bare Cu(111) versus amorphous Ta2O5 with 4.7 OH per nm², initial uptake of dimethylbis(methylcyclopentadienyl)hafnium with no inhibitor, precursor at 10 Pa by transition-state theory on optB88-vdW//r²SCAN+rVV10 (no better than guessing on published processes) (remark: r2SCAN+rVV10 missed its lab check on sticking probabilities; first steps on ideal surfaces, not a film's selectivity; one patch of a glass that a learned potential made; the limits are for a further step that takes 1 s or no time; the slab has a lower form; this approach missed its lab check on selectivity; uptake on Cu(111) may be too high; uptake on Ta2O5 may be too high) → lower limit of log10 r_uptake(Cu(111)) − log10 r_uptake(Ta2O5) at 150 °C -9.1, lower limit of log10 r_uptake(Cu(111)) − log10 r_uptake(Ta2O5) at 250 °C -8.2, lower limit of log10 r_uptake(Cu(111)) − log10 r_uptake(Ta2O5) at 350 °C -7.5, maximum log10 ratio of uptake rates, Cu(111) over Ta2O5, at 150 °C (upper bound) -5.6, maximum log10 ratio of uptake rates, Cu(111) over Ta2O5, at 250 °C (upper bound) -5.7, maximum log10 ratio of uptake rates, Cu(111) over Ta2O5, at 350 °C (upper bound) -5.8